{"compound": "LiCu6O8", "space_group": "Pc", "method": "DFT (r2SCAN)", "crystal density [g/cm^3]": 5.40, "energy above the convex hull of competing phases [meV per atom]": 38, "cohesive energy of the solid [eV atom⁻¹]": 4.00}